Computed values

1. C (space group Fd-3m), Se on C's site, charge -1, spin 1/2, about Cs symmetry, nucleus: C with 4 C at 1.52 to 1.56 Å, 2.56 Å from the atom with the most spin: DD-PBE0 on HSE06 geometries (remark: this charge is never the stable one; probably depends on the cell's size) isotropic HFCC for ¹³C 34.6 MHz, dipolar ¹³C hyperfine coupling constant T (A∥ = a_iso + 2T) 0.51 MHz, spin density integrated over the atom's Voronoi cell 0.014 electrons
2. 3C-SiC (space group F-43m), B on C's site next to N on C's site, 3C polytype, charge +1, spin 1/2, about Cs symmetry, nucleus: C with 4 Si at 1.87 to 1.89 Å, 3.1 Å from the atom with the most spin, mean of 2 alike: PBEsol on HSE06 geometries isotropic HFCC for ¹³C 1.56 MHz, dipolar ¹³C hyperfine coupling constant T (A∥ = a_iso + 2T) 2.54 MHz, spin density integrated over the atom's Voronoi cell 0.023 electrons